Relaxed structures from a DFT study of Mo substituting for Ru at the coincidence interface of RuAl(110) with O-terminated α-quartz SiO2(0001)

They can include metastable forms and reference structures, such as a clean host or a free molecule. Learned potentials proposed many of the starting structures, and made any amorphous part.

A periodic cell (Al66MoO72Ru65Si30), relaxed in r2SCAN with the first 38 atoms held:
234
Lattice="0 8.4365 0 -14.9137 0 0 -0.4803 -0.4658 24.4985" pbc="T T T"
Si -7.204 1.386 21.048
Si -12.244 1.448 21.085
Si -4.684 5.603 21.059
Si -9.737 5.685 21.062
Si -2.287 1.564 21.209
Si -14.626 5.866 21.15
O -5.94 1.934 21.897
O -3.353 5.96 21.913
O -13.342 0.714 22.037
O -10.944 1.733 22.004
O -10.786 4.905 22.041
O -5.75 5.009 22.131
O -13.321 6.007 22.081
O -8.534 6.11 22.073
O -8.107 0.61 22.187
O -1.005 1.626 22.215
O -3.445 1.168 22.319
O -0.766 5.387 22.341
Al -2.356 5.418 23.339
Al -5.171 1.172 23.378
Al -14.395 1.254 23.397
Ru -10.044 3.383 23.498
Ru -6.549 3.363 23.513
Al -11.093 0.989 23.643
Al -8.234 5.227 23.639
Al -11.251 5.661 23.627
Ru -9.485 7.542 23.556
Ru -12.856 7.611 23.581
Ru -3.693 7.573 23.608
Al -8.305 1.555 23.715
Ru -0.801 3.388 23.709
Al -14.129 5.356 23.68
Ru -6.838 7.683 23.672
Al -2.236 1.227 23.808
Ru -3.743 3.349 23.796
Al -5.337 5.646 23.759
Ru -0.823 7.485 23.801
Ru -12.723 3.238 23.884
Ru -6.244 1.719 1.102
Ru -12.249 1.818 1.053
Ru -3.24 5.916 1.107
Ru -9.246 5.961 1.138
Ru -0.345 6.015 1.141
Ru -9.265 1.729 1.182
Ru -0.243 1.705 1.197
Ru -3.339 1.766 1.183
Al -7.772 3.845 1.16
Al -4.845 3.872 1.24
Ru -12.218 5.931 1.178
Ru -6.305 5.971 1.176
Al -10.742 8.053 1.162
Al -4.759 8.059 1.197
Al -1.739 3.824 1.287
Al -13.818 3.899 1.32
Al -10.64 3.878 1.312
Al -13.648 8.065 1.26
Al -7.784 8.072 1.26
Al -1.865 8.111 1.276
Al -13.686 1.733 3.328
Al -10.762 1.745 3.314
Al -7.74 1.725 3.289
Al -1.793 1.735 3.293
Al -4.816 1.752 3.305
Ru -12.237 3.848 3.337
Ru -9.227 3.828 3.335
Ru -3.287 3.844 3.297
Ru -6.294 3.864 3.278
Al -10.722 5.945 3.314
Al -13.736 5.963 3.305
Al -7.8 5.971 3.304
Al -4.748 5.953 3.256
Al -1.797 5.965 3.306
Ru -12.207 8.057 3.314
Ru -9.269 8.076 3.316
Ru -6.262 8.06 3.318
Ru -3.31 8.077 3.311
Ru -0.294 8.07 3.3
Ru -0.304 3.845 3.368
Ru -6.278 1.749 5.426
Ru -0.295 1.747 5.42
Ru -3.29 1.753 5.393
Al -10.789 3.836 5.41
Al -7.718 3.855 5.396
Al -4.774 3.862 5.354
Al -1.821 3.86 5.425
Ru -12.247 5.969 5.443
Ru -6.247 5.977 5.371
Ru -3.279 5.981 5.395
Ru -0.311 5.963 5.43
Al -13.757 8.065 5.401
Al -10.706 8.053 5.435
Al -7.788 8.069 5.425
Al -4.776 8.094 5.436
Al -1.783 8.085 5.384
Ru -12.23 1.698 5.479
Ru -9.253 1.746 5.463
Al -13.686 3.844 5.456
Ru -9.258 5.93 5.458
Al -7.684 5.964 7.415
Al -7.741 1.717 7.543
Al -4.74 1.76 7.533
Al -1.808 1.776 7.471
Ru -9.243 3.811 7.524
Ru -6.237 3.852 7.51
Ru -3.341 3.887 7.495
Ru -0.31 3.862 7.508
Al -13.76 5.924 7.528
Al -10.814 5.899 7.495
Al -4.744 6.014 7.455
Ru -6.29 8.103 7.532
Ru -3.217 8.099 7.496
Al -10.754 1.695 7.576
Al -13.746 1.765 7.551
Al -1.801 5.984 7.554
Ru -12.269 8.04 7.576
Ru -0.276 8.078 7.578
Ru -12.175 3.801 7.707
Ru -9.321 7.96 7.746
Al -4.703 -0.18 9.442
Al -1.853 3.99 9.453
Ru -7.817 4.066 9.533
Al -13.949 3.883 9.627
Ru -6.199 6.03 9.576
Ru -9.235 1.694 9.665
Ru -0.382 1.753 9.674
Ru -6.235 1.883 9.726
Al -4.729 3.879 9.662
Ru -12.318 5.893 9.7
Mo -9.208 6.168 9.723
Ru -13.633 8.075 9.689
Al -1.793 8.055 9.678
Ru -12.291 1.839 9.848
Ru -3.144 1.819 9.768
Ru -10.405 3.973 9.79
Ru -0.311 6 9.784
Ru -3.381 6.061 9.762
Ru -11.076 8.157 9.78
Al -7.479 8.221 9.795
Al -7.736 2.578 11.541
Ru -12.268 3.576 11.483
Al -4.876 6.727 11.597
Ru -9.206 7.644 11.556
Al -4.712 1.591 11.71
Al -1.509 2.58 11.725
Al -1.975 5.667 11.731
Al -14.08 1.125 11.796
Al -7.462 5.738 11.793
Al -10.91 5.807 11.752
Al -10.487 1.761 11.9
Al -13.662 6.279 11.931
O -4.772 -0.056 12.626
O -2.277 3.982 12.659
O -7.461 4.176 12.727
O -13.597 4.621 12.839
O -14.492 8.014 12.797
O -9.021 2.371 12.923
O -10.503 0.319 12.987
O -14.959 2.354 12.996
O -6.272 6.541 12.97
O -12.03 6.606 13.009
O -4.537 2.63 13.107
O -1.813 6.63 13.163
Si -3.468 3.599 13.767
Si -0.831 7.669 13.845
Si -5.759 7.84 13.828
Si -14.096 3.476 13.874
Si -8.434 3.553 13.88
Si -11.286 7.725 13.943
O -6.863 0.465 14.338
O -1.7 0.515 14.349
O -4.182 4.933 14.338
O -9.556 4.54 14.472
O -12.932 2.704 14.736
O -12.378 0.128 14.78
O -14.997 4.315 14.924
O -2.711 2.873 14.995
O -10.25 7.009 14.977
O -7.532 2.938 15.059
O -15.039 7.006 15.143
O -4.95 7.305 15.115
Si -12.343 1.489 15.648
Si -7.102 1.479 15.608
Si -2.103 1.504 15.57
Si -4.469 5.847 15.642
Si -9.657 5.67 15.65
Si -14.661 5.61 15.836
O -10.816 1.76 16.138
O -13.089 5.666 16.202
O -8.166 5.878 16.235
O -5.726 1.638 16.419
O -0.769 1.863 16.391
O -8.31 0.945 16.534
O -3.092 6.033 16.452
O -3.186 0.863 16.587
O -5.63 5.221 16.588
O -10.623 5.152 16.837
O -13.234 1.22 16.964
O -0.594 5.441 17.19
Si -9.721 1.296 17.259
Si -7.058 5.418 17.339
Si -4.551 1.13 17.405
Si -12.1 5.404 17.451
Si -14.713 1.382 17.575
Si -2.13 5.542 17.646
O -10.158 -0.061 18.021
O -4.975 -0.258 18.094
O -7.483 4.043 18.078
O -2.588 4.083 18.133
O -15.263 -0.007 18.185
O -9.567 2.503 18.32
O -12.602 4.098 18.255
O -6.98 6.574 18.462
O -12.098 6.672 18.452
O -4.353 2.23 18.577
O -14.671 2.498 18.739
O -2.185 6.613 18.854
Si -8.574 3.478 19.15
Si -6.018 7.633 19.201
Si -11.12 7.749 19.166
Si -3.544 3.442 19.253
Si -13.635 3.56 19.377
Si -1.22 7.789 19.382
O -6.888 0.401 19.808
O -11.984 0.514 19.795
O -4.534 4.566 19.825
O -9.353 4.718 19.817
O -14.509 4.766 19.992
O -2.169 0.46 20.059
O -7.914 2.66 20.361
O -10.304 7.032 20.356
O -5.212 6.98 20.418
O -2.628 2.959 20.502
O -15.121 7.247 20.51
O -12.817 2.867 20.569

A periodic cell (Al66MoO72Ru65Si30), relaxed in r2SCAN with the first 38 atoms held:
234
Lattice="0 8.4365 0 -14.9137 0 0 -0.4803 -0.4658 24.4985" pbc="T T T"
Si -7.204 1.386 21.048
Si -12.244 1.448 21.085
Si -4.684 5.603 21.059
Si -9.737 5.685 21.062
Si -2.287 1.564 21.209
Si -14.626 5.866 21.15
O -5.94 1.934 21.897
O -3.353 5.96 21.913
O -13.342 0.714 22.037
O -10.944 1.733 22.004
O -10.786 4.905 22.041
O -5.75 5.009 22.131
O -13.321 6.007 22.081
O -8.534 6.11 22.073
O -8.107 0.61 22.187
O -1.005 1.626 22.215
O -3.445 1.168 22.319
O -0.766 5.387 22.341
Al -2.356 5.418 23.339
Al -5.171 1.172 23.378
Al -14.395 1.254 23.397
Ru -10.044 3.383 23.498
Ru -6.549 3.363 23.513
Al -11.093 0.989 23.643
Al -8.234 5.227 23.639
Al -11.251 5.661 23.627
Ru -9.485 7.542 23.556
Ru -12.856 7.611 23.581
Ru -3.693 7.573 23.608
Al -8.305 1.555 23.715
Ru -0.801 3.388 23.709
Al -14.129 5.356 23.68
Ru -6.838 7.683 23.672
Al -2.236 1.227 23.808
Ru -3.743 3.349 23.796
Al -5.337 5.646 23.759
Ru -0.823 7.485 23.801
Ru -12.723 3.238 23.884
Ru -6.243 1.723 1.101
Ru -12.246 1.821 1.054
Ru -3.241 5.915 1.109
Ru -9.245 5.962 1.139
Ru -0.344 6.015 1.143
Ru -9.265 1.732 1.182
Ru -0.244 1.707 1.195
Ru -3.339 1.768 1.182
Al -7.77 3.846 1.163
Al -4.845 3.874 1.245
Ru -12.217 5.929 1.179
Ru -6.304 5.97 1.179
Al -10.741 8.053 1.159
Al -4.76 8.059 1.196
Al -1.739 3.825 1.292
Al -13.816 3.9 1.324
Al -10.638 3.88 1.315
Al -13.648 8.065 1.258
Al -7.781 8.072 1.256
Al -1.863 8.111 1.274
Al -13.687 1.736 3.316
Al -10.76 1.747 3.307
Al -7.733 1.727 3.281
Al -1.793 1.736 3.289
Al -4.815 1.752 3.303
Ru -9.22 3.833 3.346
Ru -3.291 3.845 3.308
Ru -12.23 3.853 3.345
Ru -6.294 3.866 3.289
Al -10.721 5.948 3.317
Al -13.727 5.964 3.315
Al -7.794 5.974 3.309
Al -4.753 5.955 3.266
Al -1.798 5.966 3.308
Ru -12.205 8.058 3.309
Ru -9.266 8.075 3.309
Ru -6.262 8.06 3.316
Ru -3.309 8.076 3.304
Ru -0.291 8.069 3.298
Ru -0.302 3.849 3.373
Ru -6.27 1.748 5.423
Ru -0.294 1.749 5.41
Ru -9.239 1.759 5.439
Ru -3.293 1.754 5.389
Al -10.772 3.837 5.435
Al -7.716 3.858 5.431
Al -4.79 3.863 5.383
Al -1.819 3.861 5.433
Ru -6.259 5.972 5.392
Ru -3.28 5.973 5.398
Ru -0.307 5.964 5.429
Al -13.751 8.059 5.397
Al -10.704 8.065 5.421
Al -7.787 8.071 5.414
Al -4.764 8.082 5.418
Al -1.786 8.083 5.372
Ru -12.236 1.705 5.455
Al -13.679 3.852 5.466
Ru -9.255 5.934 5.466
Ru -12.223 5.966 5.465
Al -10.737 1.713 7.497
Al -7.736 1.721 7.528
Al -13.756 1.763 7.52
Al -4.74 1.763 7.525
Al -1.807 1.779 7.457
Ru -3.347 3.882 7.505
Ru -0.306 3.864 7.515
Al -13.76 5.924 7.521
Al -7.72 5.997 7.482
Al -4.755 6 7.46
Ru -6.267 8.098 7.498
Ru -3.21 8.092 7.486
Ru -9.204 3.842 7.585
Ru -6.284 3.854 7.587
Al -10.742 5.925 7.565
Al -1.802 5.977 7.556
Ru -12.276 8.035 7.561
Ru -0.291 8.079 7.567
Ru -12.151 3.783 7.738
Ru -9.316 8.059 7.651
Al -4.697 8.22 9.42
Al -1.85 3.993 9.454
Ru -9.267 1.68 9.612
Ru -6.201 5.976 9.596
Ru -9.143 6.063 9.632
Ru -6.202 1.812 9.708
Ru -0.384 1.751 9.663
Al -13.953 3.875 9.652
Ru -7.824 3.92 9.69
Al -4.736 3.86 9.689
Ru -12.325 5.86 9.678
Al -1.8 8.037 9.676
Ru -13.656 8.1 9.671
Ru -11.02 8.107 9.743
Al -7.529 8.117 9.658
Ru -3.137 1.813 9.758
Ru -3.391 6.047 9.761
Ru -0.294 5.996 9.791
Mo -12.263 1.794 9.924
Ru -10.369 3.893 9.855
Al -7.766 1.883 11.524
Ru -12.176 3.533 11.511
Ru -9.243 7.904 11.463
Al -10.813 5.96 11.609
Al -4.863 6.758 11.608
Al -4.653 1.591 11.71
Al -1.514 2.596 11.72
Al -1.96 5.682 11.729
Al -14.109 1.11 11.833
Al -7.565 5.955 11.764
Al -13.609 6.258 11.919
Al -10.433 1.812 12.059
O -2.274 4.005 12.65
O -4.639 -0.012 12.657
O -13.565 4.602 12.832
O -7.608 4.587 12.834
O -14.497 8.015 12.816
O -8.861 2.394 12.922
O -11.967 6.634 12.939
O -6.269 6.716 12.886
O -14.984 2.369 12.988
O -10.385 0.348 13.118
O -4.545 2.68 13.071
O -1.824 6.643 13.164
Si -3.475 3.631 13.753
Si -8.374 3.66 13.844
Si -5.701 7.927 13.817
Si -14.103 3.477 13.869
Si -0.838 7.672 13.857
Si -11.245 7.704 13.954
O -6.791 0.573 14.306
O -4.185 4.967 14.322
O -1.698 0.525 14.361
O -9.635 4.395 14.558
O -12.968 2.667 14.728
O -12.362 0.092 14.779
O -14.996 4.33 14.912
O -2.728 2.885 14.978
O -7.411 3.043 14.996
O -10.254 6.923 14.973
O -4.963 7.325 15.115
O -15.051 7.009 15.157
Si -12.364 1.46 15.642
Si -2.12 1.522 15.569
Si -7.077 1.579 15.575
Si -4.478 5.867 15.636
Si -9.68 5.584 15.666
Si -14.665 5.613 15.843
O -10.856 1.761 16.154
O -13.095 5.667 16.215
O -8.183 5.828 16.229
O -0.799 1.893 16.407
O -3.098 6.044 16.448
O -8.325 1.039 16.451
O -5.736 1.68 16.452
O -3.206 0.878 16.578
O -5.629 5.234 16.587
O -13.27 1.187 16.947
O -10.633 5.138 16.891
Si -9.72 1.32 17.236
O -0.605 5.431 17.192
Si -7.063 5.411 17.331
Si -4.561 1.139 17.415
Si -12.112 5.412 17.472
Si -14.738 1.378 17.573
Si -2.143 5.539 17.642
O -10.126 -0.047 18.013
O -4.984 -0.258 18.088
O -7.463 4.039 18.094
O -2.606 4.078 18.121
O -0.385 -0.01 18.174
O -9.562 2.515 18.312
O -12.623 4.111 18.276
O -6.994 6.58 18.445
O -12.098 6.697 18.453
O -4.346 2.213 18.607
O -14.671 2.48 18.75
O -2.197 6.599 18.861
Si -8.569 3.479 19.15
Si -6.027 7.629 19.192
Si -11.098 7.763 19.155
Si -3.541 3.438 19.258
Si -13.649 3.553 19.389
Si -1.234 7.78 19.383
O -6.889 0.399 19.81
O -11.963 0.528 19.79
O -4.531 4.559 19.834
O -9.348 4.717 19.822
O -14.53 4.754 20.003
O -2.178 0.448 20.07
O -10.295 7.033 20.349
O -7.92 2.656 20.366
O -5.22 6.972 20.408
O -2.612 2.962 20.501
O -15.12 7.244 20.501
O -12.827 2.867 20.583

A periodic cell (Al66MoO72Ru65Si30), relaxed in r2SCAN with the first 38 atoms held:
234
Lattice="0 8.4365 0 -14.9137 0 0 -0.4803 -0.4658 24.4985" pbc="T T T"
Si -7.204 1.386 21.048
Si -12.244 1.448 21.085
Si -4.684 5.603 21.059
Si -9.737 5.685 21.062
Si -2.287 1.564 21.209
Si -14.626 5.866 21.15
O -5.94 1.934 21.897
O -3.353 5.96 21.913
O -13.342 0.714 22.037
O -10.944 1.733 22.004
O -10.786 4.905 22.041
O -5.75 5.009 22.131
O -13.321 6.007 22.081
O -8.534 6.11 22.073
O -8.107 0.61 22.187
O -1.005 1.626 22.215
O -3.445 1.168 22.319
O -0.766 5.387 22.341
Al -2.356 5.418 23.339
Al -5.171 1.172 23.378
Al -14.395 1.254 23.397
Ru -10.044 3.383 23.498
Ru -6.549 3.363 23.513
Al -11.093 0.989 23.643
Al -8.234 5.227 23.639
Al -11.251 5.661 23.627
Ru -9.485 7.542 23.556
Ru -12.856 7.611 23.581
Ru -3.693 7.573 23.608
Al -8.305 1.555 23.715
Ru -0.801 3.388 23.709
Al -14.129 5.356 23.68
Ru -6.838 7.683 23.672
Al -2.236 1.227 23.808
Ru -3.743 3.349 23.796
Al -5.337 5.646 23.759
Ru -0.823 7.485 23.801
Ru -12.723 3.238 23.884
Ru -6.246 1.721 1.103
Ru -12.247 1.821 1.054
Ru -3.243 5.912 1.108
Ru -9.247 5.961 1.141
Ru -0.345 6.013 1.143
Ru -9.266 1.731 1.183
Ru -0.244 1.705 1.196
Ru -3.341 1.766 1.182
Al -7.773 3.845 1.163
Al -4.851 3.871 1.245
Ru -12.218 5.928 1.18
Ru -6.305 5.968 1.178
Al -10.743 8.053 1.159
Al -4.762 8.058 1.196
Al -1.74 3.823 1.291
Al -13.817 3.899 1.323
Al -10.638 3.878 1.316
Al -13.649 8.064 1.258
Al -7.783 8.071 1.255
Al -1.866 8.109 1.272
Al -13.687 1.734 3.322
Al -10.763 1.746 3.315
Al -7.741 1.724 3.289
Al -4.821 1.749 3.303
Al -1.793 1.733 3.292
Ru -12.231 3.849 3.345
Ru -3.297 3.841 3.302
Ru -6.303 3.863 3.293
Al -10.727 5.946 3.319
Al -13.726 5.961 3.314
Al -7.796 5.972 3.308
Al -4.757 5.952 3.266
Al -1.803 5.961 3.304
Ru -12.208 8.058 3.309
Ru -9.269 8.074 3.306
Ru -6.266 8.058 3.314
Ru -3.31 8.073 3.303
Ru -0.295 8.065 3.294
Ru -9.224 3.83 3.351
Ru -0.304 3.844 3.371
Ru -6.277 1.746 5.426
Ru -3.298 1.745 5.386
Ru -0.291 1.743 5.417
Al -10.776 3.838 5.441
Al -1.833 3.85 5.418
Al -7.731 3.853 5.447
Al -4.794 3.857 5.379
Ru -6.265 5.966 5.392
Ru -3.284 5.969 5.396
Ru -0.316 5.954 5.422
Al -13.76 8.054 5.387
Al -10.703 8.061 5.413
Al -7.79 8.071 5.409
Al -4.771 8.077 5.413
Al -1.783 8.078 5.373
Ru -12.238 1.701 5.475
Ru -9.253 1.754 5.457
Al -13.678 3.847 5.461
Ru -9.257 5.935 5.462
Ru -12.228 5.964 5.469
Al -7.748 1.723 7.541
Al -4.74 1.755 7.522
Al -1.813 1.762 7.454
Ru -3.354 3.876 7.498
Ru -0.326 3.852 7.49
Al -13.775 5.919 7.511
Al -7.725 5.993 7.48
Al -4.759 5.996 7.46
Ru -12.272 8.039 7.531
Ru -6.272 8.097 7.492
Ru -3.214 8.083 7.48
Al -10.772 1.734 7.556
Al -13.741 1.766 7.559
Ru -9.21 3.841 7.594
Ru -6.28 3.846 7.587
Al -10.735 5.926 7.567
Al -1.805 5.972 7.554
Ru -9.327 8.068 7.638
Ru -0.274 8.069 7.568
Ru -12.166 3.824 7.723
Al -1.858 3.98 9.444
Al -4.699 8.207 9.416
Ru -9.285 1.68 9.631
Al -13.969 3.846 9.578
Ru -6.204 5.974 9.594
Ru -9.13 6.068 9.61
Al -7.538 8.119 9.641
Ru -0.401 1.734 9.661
Ru -6.199 1.797 9.701
Ru -3.143 1.8 9.748
Ru -7.812 3.916 9.694
Al -4.742 3.852 9.688
Ru -12.353 5.846 9.688
Al -1.794 8.028 9.664
Ru -13.61 8.061 9.655
Ru -11.005 8.081 9.701
Ru -3.389 6.038 9.761
Ru -0.301 5.98 9.789
Ru -10.417 3.91 9.901
Ru -12.339 1.856 9.968
Al -7.739 1.897 11.517
Mo -12.161 3.582 11.512
Ru -9.222 7.93 11.464
Al -10.779 6.052 11.569
Al -4.859 6.749 11.605
Al -4.648 1.582 11.703
Al -1.516 2.585 11.704
Al -1.958 5.671 11.726
Al -14.139 1.053 11.763
Al -7.577 5.968 11.762
Al -13.618 6.314 11.907
Al -10.369 1.792 12.041
O -4.626 -0.016 12.655
O -2.264 3.989 12.651
O -13.512 4.581 12.828
O -7.618 4.606 12.84
O -14.493 7.989 12.811
O -8.803 2.37 12.938
O -11.962 6.654 12.922
O -6.263 6.717 12.88
O -14.945 2.36 12.96
O -10.365 0.349 13.128
O -4.544 2.675 13.063
O -1.823 6.627 13.171
Si -3.473 3.621 13.748
Si -8.355 3.655 13.849
Si -5.691 7.925 13.813
Si -14.106 3.466 13.871
Si -0.839 7.659 13.857
Si -11.231 7.702 13.953
O -6.775 0.573 14.307
O -4.18 4.958 14.32
O -1.685 0.523 14.354
O -9.628 4.365 14.572
O -12.944 2.659 14.694
O -12.349 0.085 14.782
O -14.989 4.334 14.898
O -2.728 2.874 14.974
O -7.38 3.054 15.002
O -10.249 6.903 14.963
O -4.953 7.319 15.11
O -15.043 7.007 15.157
Si -12.349 1.458 15.634
Si -2.115 1.515 15.565
Si -7.061 1.582 15.573
Si -4.47 5.861 15.632
Si -9.672 5.569 15.664
Si -14.657 5.612 15.844
O -10.846 1.764 16.15
O -13.087 5.655 16.21
O -8.175 5.822 16.225
O -8.315 1.046 16.445
O -0.793 1.895 16.398
O -3.086 6.038 16.439
O -5.723 1.675 16.456
O -3.195 0.867 16.578
O -5.618 5.233 16.589
O -13.266 1.204 16.933
O -10.625 5.136 16.894
Si -9.708 1.324 17.233
O -0.598 5.421 17.187
Si -7.055 5.41 17.329
Si -4.55 1.133 17.417
Si -12.103 5.414 17.472
Si -14.732 1.384 17.567
Si -2.137 5.539 17.639
O -10.118 -0.041 18.012
O -4.973 -0.261 18.093
O -7.454 4.042 18.098
O -2.6 4.081 18.124
O -0.373 -0.005 18.171
O -9.555 2.52 18.306
O -12.616 4.117 18.282
O -6.991 6.585 18.439
O -12.094 6.707 18.441
O -4.333 2.211 18.605
O -14.667 2.487 18.741
O -2.187 6.606 18.851
Si -8.564 3.482 19.151
Si -6.024 7.63 19.192
Si -11.093 7.768 19.151
Si -3.537 3.44 19.26
Si -13.646 3.556 19.39
Si -1.226 7.785 19.379
O -6.887 0.401 19.808
O -11.96 0.532 19.787
O -4.529 4.559 19.833
O -9.346 4.718 19.821
O -14.53 4.756 20.001
O -2.172 0.452 20.066
O -10.295 7.032 20.345
O -7.921 2.656 20.366
O -5.222 6.971 20.409
O -2.609 2.964 20.503
O -15.116 7.245 20.498
O -12.829 2.867 20.583

A periodic cell (Al66MoO72Ru65Si30), relaxed in r2SCAN with the first 38 atoms held:
234
Lattice="0 8.4365 0 -14.9137 0 0 -0.4803 -0.4658 24.4985" pbc="T T T"
Si -7.204 1.386 21.048
Si -12.244 1.448 21.085
Si -4.684 5.603 21.059
Si -9.737 5.685 21.062
Si -2.287 1.564 21.209
Si -14.626 5.866 21.15
O -5.94 1.934 21.897
O -3.353 5.96 21.913
O -13.342 0.714 22.037
O -10.944 1.733 22.004
O -10.786 4.905 22.041
O -5.75 5.009 22.131
O -13.321 6.007 22.081
O -8.534 6.11 22.073
O -8.107 0.61 22.187
O -1.005 1.626 22.215
O -3.445 1.168 22.319
O -0.766 5.387 22.341
Al -2.356 5.418 23.339
Al -5.171 1.172 23.378
Al -14.395 1.254 23.397
Ru -10.044 3.383 23.498
Ru -6.549 3.363 23.513
Al -11.093 0.989 23.643
Al -8.234 5.227 23.639
Al -11.251 5.661 23.627
Ru -9.485 7.542 23.556
Ru -12.856 7.611 23.581
Ru -3.693 7.573 23.608
Al -8.305 1.555 23.715
Ru -0.801 3.388 23.709
Al -14.129 5.356 23.68
Ru -6.838 7.683 23.672
Al -2.236 1.227 23.808
Ru -3.743 3.349 23.796
Al -5.337 5.646 23.759
Ru -0.823 7.485 23.801
Ru -12.723 3.238 23.884
Ru -12.246 1.821 1.05
Ru -6.243 1.72 1.099
Ru -3.242 5.913 1.11
Ru -9.246 5.964 1.14
Ru -0.343 6.014 1.145
Ru -9.264 1.732 1.18
Ru -0.248 1.705 1.192
Ru -3.337 1.765 1.18
Al -7.77 3.846 1.164
Al -4.847 3.871 1.245
Ru -12.219 5.932 1.179
Ru -6.303 5.97 1.178
Al -10.74 8.053 1.16
Al -4.759 8.058 1.198
Al -1.74 3.824 1.291
Al -13.817 3.9 1.323
Al -10.637 3.881 1.313
Al -13.649 8.065 1.259
Al -7.783 8.071 1.259
Al -1.865 8.109 1.276
Al -13.701 1.737 3.296
Al -10.752 1.749 3.301
Al -7.739 1.726 3.279
Al -4.809 1.749 3.291
Al -1.792 1.732 3.294
Ru -9.223 3.839 3.344
Ru -3.291 3.842 3.305
Ru -12.231 3.851 3.341
Ru -6.294 3.861 3.291
Al -13.723 5.962 3.319
Al -10.727 5.95 3.316
Al -7.787 5.973 3.307
Al -4.759 5.95 3.273
Al -1.802 5.962 3.307
Ru -12.207 8.062 3.311
Ru -9.267 8.069 3.313
Ru -6.26 8.058 3.317
Ru -3.31 8.07 3.31
Ru -0.293 8.063 3.3
Ru -0.305 3.848 3.37
Ru -12.266 1.71 5.419
Ru -6.253 1.741 5.402
Ru -3.296 1.74 5.391
Ru -0.285 1.743 5.416
Ru -9.24 1.755 5.434
Al -10.769 3.844 5.427
Al -1.826 3.846 5.427
Al -7.721 3.851 5.432
Al -4.785 3.86 5.38
Ru -6.27 5.962 5.402
Ru -3.278 5.967 5.403
Ru -0.316 5.955 5.428
Al -13.755 8.048 5.404
Al -10.708 8.075 5.428
Al -7.781 8.074 5.417
Al -4.772 8.066 5.429
Al -1.78 8.079 5.383
Al -13.681 3.865 5.458
Ru -9.253 5.94 5.461
Ru -12.215 5.977 5.473
Al -10.839 1.766 7.407
Al -4.743 1.745 7.535
Al -7.675 1.76 7.472
Al -1.806 1.762 7.452
Ru -0.31 3.849 7.504
Ru -3.348 3.865 7.505
Al -13.771 5.933 7.513
Al -7.739 5.993 7.499
Al -4.755 5.991 7.464
Ru -6.281 8.083 7.517
Ru -3.212 8.079 7.491
Al -13.729 1.769 7.559
Ru -9.223 3.845 7.601
Ru -6.27 3.852 7.578
Al -10.725 5.969 7.566
Al -1.8 5.966 7.563
Ru -12.273 8.057 7.575
Ru -0.273 8.077 7.578
Ru -12.167 3.855 7.696
Ru -9.312 8.17 7.699
Al -4.692 8.187 9.427
Al -1.853 3.963 9.451
Mo -9.387 1.602 9.569
Al -13.947 3.831 9.615
Ru -6.21 5.921 9.605
Ru -9.166 6.02 9.636
Ru -0.392 1.717 9.669
Ru -6.211 1.773 9.728
Ru -7.803 3.84 9.694
Al -4.728 3.822 9.689
Ru -12.326 5.828 9.678
Ru -13.628 8.017 9.701
Al -7.488 8.041 9.725
Al -1.788 8.002 9.674
Ru -12.272 1.795 9.83
Ru -3.125 1.778 9.76
Ru -3.393 6.017 9.765
Ru -0.306 5.953 9.792
Ru -11.065 8.029 9.81
Ru -10.366 3.798 9.901
Ru -12.25 3.569 11.474
Ru -9.297 7.954 11.471
Al -7.786 1.887 11.564
Al -10.814 5.901 11.633
Al -4.882 6.726 11.609
Al -4.647 1.562 11.714
Al -1.47 2.592 11.731
Al -1.963 5.66 11.731
Al -14.069 1.088 11.779
Al -7.595 5.937 11.757
Al -13.605 6.26 11.938
Al -10.517 1.873 12.106
O -4.638 -0.037 12.662
O -2.257 3.985 12.661
O -14.468 8.006 12.811
O -13.542 4.628 12.878
O -7.632 4.602 12.872
O -6.297 6.717 12.877
O -14.921 2.363 12.97
O -8.897 2.405 12.956
O -11.954 6.629 12.951
O -10.446 0.381 13.127
O -4.532 2.66 13.069
O -1.809 6.645 13.149
Si -3.467 3.612 13.755
Si -0.819 7.668 13.845
Si -5.714 7.915 13.814
Si -14.07 3.47 13.882
Si -8.393 3.665 13.875
Si -11.259 7.706 13.971
O -6.793 0.573 14.303
O -4.181 4.951 14.319
O -1.673 0.524 14.352
O -9.654 4.397 14.591
O -12.939 2.659 14.743
O -12.377 0.07 14.817
O -14.986 4.298 14.928
O -2.724 2.871 14.984
O -7.422 3.04 15.015
O -10.237 6.94 14.972
O -15.043 6.989 15.141
O -4.98 7.305 15.112
Si -2.106 1.509 15.568
Si -7.071 1.574 15.581
Si -4.48 5.852 15.633
Si -12.354 1.45 15.663
Si -9.679 5.601 15.682
Si -14.662 5.598 15.841
O -10.837 1.741 16.154
O -13.093 5.66 16.218
O -8.176 5.835 16.234
O -5.717 1.676 16.44
O -0.786 1.88 16.407
O -3.1 6.039 16.441
O -8.306 1.025 16.47
O -3.193 0.86 16.576
O -5.626 5.218 16.589
O -10.628 5.169 16.913
O -13.255 1.199 16.974
Si -9.707 1.307 17.244
O -0.606 5.434 17.188
Si -7.058 5.406 17.334
Si -4.549 1.133 17.41
Si -12.116 5.419 17.482
Si -14.731 1.379 17.583
Si -2.144 5.542 17.638
O -10.121 -0.058 18.019
O -4.982 -0.259 18.086
O -7.466 4.036 18.093
O -2.604 4.082 18.122
O -0.376 -0.011 18.181
O -9.561 2.507 18.316
O -12.62 4.112 18.282
O -6.986 6.574 18.449
O -12.115 6.704 18.462
O -4.337 2.212 18.599
O -14.678 2.485 18.755
O -2.198 6.604 18.855
Si -8.57 3.477 19.152
Si -6.023 7.63 19.193
Si -11.102 7.762 19.158
Si -3.54 3.439 19.257
Si -13.65 3.554 19.392
Si -1.234 7.781 19.384
O -6.888 0.399 19.81
O -11.961 0.533 19.788
O -4.532 4.557 19.834
O -9.349 4.717 19.821
O -14.53 4.757 20.001
O -2.179 0.45 20.068
O -7.92 2.657 20.368
O -10.3 7.032 20.352
O -5.215 6.974 20.409
O -2.612 2.962 20.501
O -15.125 7.244 20.506
O -12.829 2.868 20.586
